{"formula": "Zr/1H-MoS2 monolayer with one upper-face S monovacancy (one Zr atom, no substrate)", "case": "transition-state structure for through-plane migration across the sheet", "xc": "r2SCAN+rVV10", "height above the sheet's mid-plane [Å]": -2.02, "Bader charge of Zr [e]": 1.66, "Hirshfeld moment of Zr [μB]": 0.01, "net spin moment [μB]": 0, "shortest Zr-S distance [Å]": 2.33, "shortest Zr-Mo distance [Å]": 2.65}
{"formula": "monoclinic (P21/c) ZrO2 with Ga on 3.12% of cation sites and F on 1.56% of anion sites", "case": "cell and ions relaxed to zero stress, single Zr31GaO63F SQS cell", "xc": "r2SCAN+rVV10", "remark": "not checked against measurements", "energy relative to the polar Pca21 phase [meV per formula unit]": -32.4}
{"formula": "nitrogen–yttrium neutral-atom pair in isolation", "case": "lowest electronic state obtained, classical binary collision, repulsive part of the potential only, energy in the centre-of-mass frame", "xc": "scalar-relativistic MP2", "remark": "not checked against measurements", "momentum-transfer cross section (at 100 eV) [Å²]": 2.53, "momentum-transfer cross section (at 300 eV) [Å²]": 1.53, "momentum-transfer cross section (at 1000 eV) [Å²]": 0.723, "momentum-transfer cross section (at 3000 eV) [Å²]": 0.318}
{"formula": "unsupported (-111) nanosheet comprising 3 cationic layers of m-Hf0.5Zr0.5O2 (P21/c)", "case": "layered Hf/Zr ordering, 4 adsorbed H2O per face, 44 Å² surface cell", "xc": "one-shot HSE06 on r2SCAN+rVV10 orbitals and geometries", "remark": "not checked against measurements", "energy relative to the bulk monoclinic (P21/c) phase and free H2O at 0 K [meV per cation]": -136.4}
{"formula": "O vacancy with added NH near the interface of amorphous SiO2 on amorphous InGaZnO4", "case": "distance from interface 1 into the amorphous InGaZnO4: 0.8 Å", "xc": "HISS", "remark": "one site in one model; a lower structure may be missing; includes a wider rearrangement of the stack; not checked against measurements", "binding energy (positive if bound) relative to a free NH radical (charge +2 before and after) [eV]": 2.21, "binding energy (positive if bound) relative to a free NH radical (Fermi level at the VBM of amorphous InGaZnO4) [eV]": 2.21, "binding energy (positive if bound) relative to a free NH radical (Fermi level at mid-gap of amorphous InGaZnO4) [eV]": 2.21}
{"formula": "amorphous SiO2 with 4.1 OH/nm²", "case": "band of the C-C stretch of CH bonded to two C (mixed with the skeletal bend at CH bonded to two C; bend of CH bonded to two C; the 4th highest in wavenumber of 4 such; one mode per cell) at the reacting site after the step O-H* + SiPh(OMe)3 → O-SiPh(OMe)2* + MeOH, 1.5 nm² per periodic cell", "xc": "rev-vdW-DF2", "remark": "one small patch, and a learned potential made the glass; the product may have lower forms", "mean length of the stretching bonds [Å]": 1.397}
{"formula": "alpha-Al2O3", "sg": "R-3c", "case": "interstitial Al, charge -2, spin 1/2, about C3 symmetry, nucleus: O with 3 Al at 1.75 to 1.80 Å, 2.96 Å from the atom with the most spin, mean of 3 alike", "xc": "PBEsol on HSE06 geometries", "remark": "the state is in doubt", "isotropic ¹⁷O hyperfine coupling a [MHz]": -35.1, "axial ¹⁷O hyperfine coupling b (A∥ = a + 2b) [MHz]": -6.82, "net spin on the atom (in its Voronoi cell) [electrons]": 0.050}
{"formula": "am-InGaZnO4", "case": "O atom (bonded to 2 Ga and 1 Zn; 3.07 Å from the defect) at an O vacancy (charge +2; the missing O was bonded to 2 In and 2 Zn; nearest metals Zn at 2.2 Å, In at 2.4 Å, In at 2.4 Å, Ga at 3.0 Å and Zn at 3.5 Å)", "xc": "r2SCAN meta-GGA", "remark": "not checked against measurements; a learned potential made the glass; includes a lasting rearrangement of the glass; without the cell's charged background, about 0.2 eV higher per unit of positive charge; with the core hole its sign may differ", "initial-state O 1s binding-energy shift (relative to its element's mean in the defect-free film) [eV]": 0.92, "initial-state O 1s binding-energy shift (relative to the same atom without the defect) [eV]": 0.24}
{"formula": "t-phase HfO2 (P42/nmc) with 6.25% Mg (cation-site basis) and 3.12% compensating O vacancies (O-site basis)", "case": "cell and ions relaxed to zero stress, single Hf30Mg2O62 SQS cell", "xc": "DFT (PBEsol)", "remark": "not checked against measurements; the tetragonal cell is distorted, and is tetragonal only on average", "mean optical permittivity": 4.99}
{"formula": "P21/c Hf0.5Zr0.5O2 with 3.12% of the cations replaced by Mg and 3.12% by W", "case": "cell and ions relaxed to zero stress, single Hf15Zr15MgWO64 SQS cell", "xc": "r2SCAN meta-GGA", "remark": "not checked against measurements", "shortest edge of the pseudocubic cell [Å]": 5.126, "middle edge of the pseudocubic cell [Å]": 5.190, "longest edge of the pseudocubic cell [Å]": 5.306}
{"formula": "amorphous In-Zn oxide (In:Zn = 5:1)", "case": "O atom (bonded to 3 In; 2.97 Å from the defect) at an O vacancy holding one H (charge +1; as H on metal; the missing O was bonded to 3 In; nearest metals In at 2.1 Å, In at 2.3 Å, In at 2.5 Å, In at 3.1 Å and In at 3.2 Å)", "xc": "HSE06 on r2SCAN geometries", "remark": "such values missed their lab check; a learned potential made the glass", "quadrupole coupling C_Q of ¹⁷O [MHz]": 4.48}
{"formula": "β-Si3N4(0001) with surface group densities of 6.0 nm⁻² for OH and 6.0 nm⁻² for NH", "case": "etch step (*N)2(*NH)SiF + HF(g) + HF(g) → (*N)(*NH)SiF2 + *NH + HF(g) (HF breaking the Si-N back bond (to *N), with a second HF as the proton's relay), A_cell = 1.50 nm²", "xc": "transition-state theory on r2SCAN+rVV10", "remark": "this method missed its lab check on barriers; the surface is metastable, as it has a lower form", "log10 of the rate constant of crossing the barrier in s⁻¹ (from the adsorbed state, 25 °C)": -5.1, "log10 of the rate constant of crossing the barrier in s⁻¹ (from the adsorbed state, 250 °C)": 2.2, "log10 of the rate constant of crossing the barrier in s⁻¹ (from the adsorbed state, 600 °C)": 6.0}
{"formula": "thermal ALD of Mo on Mo(110) from MoO2Br2, then CH3CH(CH3)OH", "case": "doses: 10 Pa for 2 s then 100 Pa for 10 s, with 5 s purges", "xc": "a mean-field microkinetic model on r2SCAN+rVV10//rev-vdW-DF2 (worse than guessing on published processes)", "remark": "this model missed its lab check; saturation is unsure, as dense layers rebuild the surface; no growth of Mo; that may be false, as this functional puts deposition too far uphill", "net Mo growth per cycle (200 °C) [atoms/nm²]": 0.00, "net Mo growth per cycle (300 °C) [atoms/nm²]": 0.00}
{"formula": "the first intermediate in the aqueous cleavage of the Si-O bond of Si(NH2)(OH)2-OSiH3 (a cluster model of silicon oxynitride) by HF2⁻", "case": "3 further explicit waters, etchant at 1 mol/L, associative path; at this point: adduct", "xc": "B3LYP-D4/C-PCM", "Si-O distance (bond to the leaving group) [Å]": 1.668, "Si-F distance (new bond) [Å]": 1.716, "angle between the new bond and the bond to the leaving group [degrees]": 92}
{"formula": "gaseous NH2F", "case": "name: fluoroamine", "xc": "ωB97M-V//ωB97X-D3(BJ)", "N 2p share of the orbital emptied by vertical ionization [%]": 64, "F 2p share of the orbital emptied by vertical ionization [%]": 25, "N 2s share of the orbital emptied by vertical ionization [%]": 9, "root-mean-square radius of the orbital emptied by vertical ionization [Å]": 1.1}
{"formula": "W", "sg": "Im-3m", "case": "freestanding NW (wire axis ∥ [111], D = 0.86 nm), 10 atoms per unit cell, T = 300 K, transport along the wire axis", "xc": "RPBE on rescaled r2SCAN geometries", "remark": "not checked against measurements", "ballistic conductance (Fermi level shifted by -0.2 eV) [G₀]": 9.37, "ballistic conductance (Fermi level shifted by -0.1 eV) [G₀]": 9.34, "ballistic conductance (Fermi level shifted by +0.1 eV) [G₀]": 12.0, "ballistic conductance (Fermi level shifted by +0.2 eV) [G₀]": 12.3}
{"formula": "*SiHOCH(CH3)2 → *CH3CH(CH3)O + *SiH on the Si-terminated (111) facet of C54-TiSi2", "xc": "harmonic transition-state theory on RPBE//rev-vdW-DF2", "log10 of the forward rate constant in s⁻¹ (200 °C)": 1.8, "log10 of the forward rate constant in s⁻¹ (300 °C)": 3.5, "log10 of the forward rate constant in s⁻¹ (400 °C)": 4.8, "log10 of the backward rate constant in s⁻¹ (300 °C, per site at unit coverages)": 7.6}
{"formula": "the reaction H2O* → OH* + H* on Ru(0001) precovered with 1.9 (EtCp) per nm²", "case": "1.59 nm² cell", "xc": "rev-vdW-DF2", "remark": "this method missed its lab check on clean surfaces' barriers", "activation barrier from the adsorbed reactant [eV]": 0.59, "reverse activation barrier from the separately adsorbed products [eV]": 1.14}
{"formula": "reaction cyclo[C(CC)CCHCHCH]* → CCHCHCHCCC* on Al/Co-terminated CoAl(110)", "xc": "harmonic transition-state theory on r2SCAN+rVV10//rev-vdW-DF2", "remark": "the same calculation in rev-vdW-DF2 missed its lab check on barriers; the slab's lower magnetic state isn't used", "log10 of the forward rate constant in s⁻¹ (200 °C)": 4.2, "log10 of the forward rate constant in s⁻¹ (300 °C)": 5.9, "log10 of the forward rate constant in s⁻¹ (400 °C)": 7.0, "log10 of the backward rate constant in s⁻¹ (300 °C)": 7.3}
{"formula": "amorphous In-Ga-Zn oxide (In:Ga:Zn = 5:1:3)", "case": "O atom (bonded to 3 In and 2 Zn at 2.10 to 2.49 Å), defect-free, quenched sample 2", "xc": "r2SCAN with semicore states", "remark": "such values missed their lab check; a learned potential made the glass", "quadrupole coupling C_Q of ¹⁷O [MHz]": 1.31}
{"formula": "Si", "sg": "Fd-3m", "case": "1/2[1-10](111) slip, shuffle set, 3% tensile strain normal to the slip plane, including work against the constant normal stress", "xc": "HSE06 on r2SCAN geometries", "remark": "not checked against measurements", "unstable stacking fault energy (also relaxed sideways) [mJ/m²]": 1893}
{"formula": "monoclinic ZrO2", "sg": "P2_1/c", "case": "tellurium atom occupying an oxygen lattice site, 3-fold Zr-coordinated O site, mean distance 2.09 Å, total magnetic moment 1 μB for q = +1 and 0 μB for q = 0", "xc": "HISS", "remark": "it has rearranged away from the named sites; one charge is never the lowest (negative U); the host also self-traps holes; such barriers missed their lab check, and real ones can be far lower", "Marcus capture barrier (hole capture at charge 0) [eV]": 0.94}
{"formula": "magnesium oxide (MgO)", "sg": "Fm-3m", "case": "bismuth atom occupying a magnesium lattice site", "xc": "DD-RSH-CAM", "distance from the Bi atom to its nearest neighbour, O (charge 0) [Å]": 2.31, "displacement of the Bi atom from the lattice site (charge 0) [Å]": 0.01, "distance from the Bi atom to its nearest neighbour, O (charge -1) [Å]": 2.39, "displacement of the Bi atom from the lattice site (charge -1) [Å]": 0.01}
{"formula": "single K atom on freestanding graphene containing a V6 pore (one missing hexagon)", "xc": "r2SCAN+rVV10", "remark": "not checked against measurements; leaving the opening costs more", "barrier to pass through the sheet from where it lands [eV]": 0.09}